DFT results

| formula | system | theory | remark | result |
|---|---|---|---|---|
| amorphous phase of InGaZnO4 (3 K/ps quench) | Zn atom (bonded to 4 O at 1.88 to 2.01 Å), quenched, defect-free, sample ID 8 | r2SCAN with semicore states | such values missed their lab check; a learned potential made the glass | quadrupole coupling C_Q of ⁶⁷Zn 21.9 MHz |
| amorphous SiO2 with a methylated surface, used as a model of SiOCH, having 2.8 Si-CH3 and 1.4 OH per square nanometer | H2 adsorbed on a full inhibitor layer of HCOOH (bound by HCOOH + OH* → CHO2* + H2O; 1.4 per nm²), supercell area 1.45 nm², p_gas = 10 Pa | transition-state theory on HSE06-D3(BJ)//r2SCAN+rVV10 | r2SCAN+rVV10 missed its lab check on layers' densities and losses; one patch of a glass that a learned potential made; the slab may have a lower form | log10 of the equilibrium fractional coverage by the intact molecule, ignoring reactions (250 °C) -6.8 |